Formula; Symmetry; Case; lab value; Functional; Remark; Result
Ni2B; I4/mcm; +1.2% uniaxial strain along [001]; -; DFT-PBEsol; -; "density of states within about 0.2 eV of the Fermi level 0.595 states/eV per atom; energy relative to the unstrained cell 1.083 meV/atom; uniaxial stress, positive in tension 3.476 GPa"
gamma-titanium aluminide; -; -; -; optB88-vdW; -; "density of states within about 0.2 eV of the Fermi level 0.904 states/eV per atom; mean Fermi velocity 3.657 10⁵ m/s; Drude plasma energy (mean over directions) 4.779 eV; Drude plasma energy (in the basal plane) 4.974 eV; Drude plasma energy (along c) 4.362 eV; resistivity times mean free path, ρλ (mean over directions) 9.058 10⁻¹⁶ Ω m²"
orthorhombic TiTaAgAl; Pmmm; at the lattice parameters of TiTaRuAl; -; rMS-RPBEl; -; "density of states within about 0.2 eV of the Fermi level 0.930 states/eV per atom; mean Fermi velocity 4.072 10⁵ m/s"
tetragonal BaCuSnGe2; I4mm; -; -; DFT-r2SCAN; -; "density of states within about 0.2 eV of the Fermi level 0.257 states/eV per atom; Drude plasma energy (mean over directions) 5.192 eV; Drude plasma energy (in the basal plane) 6.114 eV; Drude plasma energy (along c) 2.471 eV; resistivity times mean free path, ρλ (mean over directions) 18.15 10⁻¹⁶ Ω m²; resistivity times mean free path, ρλ (in the basal plane) 13.33 10⁻¹⁶ Ω m²"
BaFe2PAs; I4mm; +0.75% uniaxial strain along [100]; -; DFT-PBEsol; -; "density of states within about 0.2 eV of the Fermi level 0.567 states/eV per atom; energy relative to the unstrained cell 0.432 meV/atom; uniaxial stress, positive in tension 1.064 GPa"
hexagonal Ti2RuAgAl2; P-6m2; -; -; DFT-r2SCAN; -; "density of states within about 0.2 eV of the Fermi level 0.582 states/eV per atom; Drude plasma energy (mean over directions) 3.674 eV; Drude plasma energy (in the basal plane) 3.496 eV; Drude plasma energy (along c) 4.007 eV; resistivity times mean free path, ρλ (mean over directions) 14.41 10⁻¹⁶ Ω m²; resistivity times mean free path, ρλ (in the basal plane) 16.53 10⁻¹⁶ Ω m²"
FeIr7; Fm-3m; at 15 GPa; -; HISS; not the ground state; "density of states within about 0.2 eV of the Fermi level 0.545 states/eV per atom; spin polarisation near the Fermi level 0.40 %; largest spin moment on one atom 3.760 μB"
D022 VPt3; -; -; VPt3 (phase not stated): ordered moment = 1 μB (for V, 1.7 K, atomically ordered); r2SCAN+SOC; -; "density of states within about 0.2 eV of the Fermi level 0.781 states/eV per atom; largest spin moment on one atom 1.287 μB; largest orbital moment on one atom, in size 0.058 μB"
Heusler MnCo2Si; Fm-3m; +3% biaxial strain in the (110) plane; unstrained MnCo2Si (L21, Fm-3m): ordered moment = 3.6 μB (for Mn); DFT-PBEsol; -; "density of states within about 0.2 eV of the Fermi level 0.318 states/eV per atom; mean Fermi velocity 4.943 10⁵ m/s; spin polarisation near the Fermi level 98.09 %; largest spin moment on one atom 2.955 μB; energy relative to the unstrained cell 25.49 meV/atom; mean in-plane stress, positive in tension 11.85 GPa"
rhombohedral PdAu; R-3m; -; -; DFT-HSE06; -; "density of states within about 0.2 eV of the Fermi level 0.408 states/eV per atom; mean Fermi velocity 7.056 10⁵ m/s"
tetragonal Pd4Au4Ge; I4/mmm; -; -; DFT-HSE06; -; density of states within about 0.2 eV of the Fermi level 0.288 states/eV per atom
Lu4Ti2MgZnN2; I4/mmm; -; -; DFT-r2SCAN; -; density of states within about 0.2 eV of the Fermi level 0.757 states/eV per atom
WMo; C2/m; on the lattice of TaMo; -; TASK; -; density of states within about 0.2 eV of the Fermi level 0.463 states/eV per atom
CuTaAl6; P4/mmm; on the lattice of TiTaAl6; -; DFT-r2SCAN; -; density of states within about 0.2 eV of the Fermi level 0.482 states/eV per atom
tetragonal Mg2Rh2P; P4/mbm; -; -; TM; -; density of states within about 0.2 eV of the Fermi level 0.449 states/eV per atom
B2 ruthenium monosilicide; -; under uniaxial strain of -3.6% in the [111] direction; -; DFT-PBEsol; -; "density of states within about 0.2 eV of the Fermi level 0.093 states/eV per atom; energy relative to the unstrained cell 13.52 meV/atom; uniaxial stress, positive in tension -10.54 GPa"
orthorhombic Ti2VGe2Si4; C222; -; -; optPBE-vdW; -; density of states within about 0.2 eV of the Fermi level 0.378 states/eV per atom
cubic tungsten (W); Pm-3n; -; -; N12-SX; doubtful; density of states within about 0.2 eV of the Fermi level 0.168 states/eV per atom
CuPd3; I4/mmm; -; -; DFT-PBEsol; -; "density of states within about 0.2 eV of the Fermi level 1.343 states/eV per atom; mean Fermi velocity 2.450 10⁵ m/s"
cubic Ti6MoSn; Pm-3; -; -; optB88-vdW; -; density of states within about 0.2 eV of the Fermi level 1.889 states/eV per atom
La3AuGa2; P4/mmm; -; -; DFT-PBEsol; doubtful; density of states within about 0.2 eV of the Fermi level 0.883 states/eV per atom
tetragonal Zr2AuAg; P4/mmm; -; -; DFT-r2SCAN; -; "density of states within about 0.2 eV of the Fermi level 1.089 states/eV per atom; mean Fermi velocity 4.539 10⁵ m/s; Drude plasma energy (mean over directions) 6.564 eV; Drude plasma energy (in the basal plane) 6.904 eV; Drude plasma energy (along c) 5.826 eV; resistivity times mean free path, ρλ (mean over directions) 6.632 10⁻¹⁶ Ω m²"
monoclinic BaAu2Bi2; P2_1/m; -; -; optB86b-vdW; -; density of states within about 0.2 eV of the Fermi level 0.329 states/eV per atom
orthorhombic Zr2Ru3PdSi3; Amm2; -; -; DFT-HSE06; -; density of states within about 0.2 eV of the Fermi level 0.475 states/eV per atom